DFT results

formula, symmetry, method, result
hexagonal ordered Ga0.25Sc0.75N, "P-6m2, hexagonal", DFT (PBEsol), density 4.269 g/cc; average nearest-neighbor distance 2.097 Å; cell parameter a 3.632 Å; c 8.874 Å; average distance from the Sc site to its 4 nearest neighbors 2.121 Å
rhombohedral Re3TiS4Te4, "R3m, rhombohedral", r2SCAN meta-GGA, density 7.674 g/cc; average nearest-neighbor distance 2.471 Å; cell parameter a 7.023 Å; c 18.92 Å; average distance from the Ti site to its 3 nearest neighbors 2.308 Å